{"formula": "CsBe4P2As", "sg": "P4/mmm", "xc": "LAK", "formation energy from the elements [eV per atom]": -0.35}
{"formula": "TaRhNi2", "sg": "I-4m2", "xc": "r2SCAN", "volume per atom [Å3/atom]": 13.0}
{"formula": "Mg2Zn3STe4", "sg": "R3m, No. 160", "case": "+1.5% biaxial strain in the (11-20) plane, other dimensions held", "xc": "MACE-MPA-0+D3(BJ) (machine-learned potential)", "ΔE vs. the undeformed cell [meV per atom]": 4.435, "⟨σ∥⟩ (tension positive) [GPa]": 1.627}
{"formula": "CrIrAu2", "sg": "P4/mmm, No. 123", "xc": "HSE06", "volume per atom [Å3/atom]": 15.8}